Simulation summary

Na3AgI3Br (Pm-3m)
functional: HSE
K_0: 21 GPa

Ca2NbN3 (C2/c)
functional: PET-OMat-S+D3(BJ) (machine-learned potential)
K_0: 123 GPa

CdP2O6 (P-31m)
functional: GGA-PBEsol
K_0: 179 GPa

Ca4As2HI (R-3m)
functional: GGA-PBEsol
K_0: 32 GPa

Lu3InC6N12 (R3)
functional: PET-MAD-S 1.6 (machine-learned potential)
K_0: 75 GPa

Ba2AuAs (R3m)
functional: GGA-PBEsol
K_0: 28 GPa

Ba3Si5 (P-62m)
functional: PET-OMAD-S (machine-learned potential)
K_0: 42 GPa

Pb2MgSnSe4 (P2/m)
functional: GGA-PBEsol
K_0: 56 GPa